DFT-r2SCAN predicts that the tetragonal InPt4(100) surface in I4/m (6.3 Å film) has a surface energy of 1.66 J/m2.

PET-OMat-S (machine-learned potential) gives BaYCo4P4 in P4/mmm a shear modulus (Hill average) of 57.70 GPa, a Young's modulus (Hill average) of 144.6 GPa, an elastic constant C11 of 198.9 GPa, an elastic constant C12 of 33.83 GPa, an elastic constant C13 of 69.26 GPa and an elastic constant C33 of 139.7 GPa.

DFT-r2SCAN gives a neutral germanium interstitial (Ge_i) in monoclinic ordered Sn0.8Ge0.2S0.8Se0.2 in Cm (30-atom cell, from the pure elements) (remark: doubtful: it includes the strain energy of another functional's geometry) a formation energy of 2.56 eV.

DFT (LDA) gives monoclinic ordered HfS0.2Se1.8 in Cm (remark: doubtful: it includes the strain energy of another functional's geometry) a formation energy of -1.41 eV/atom.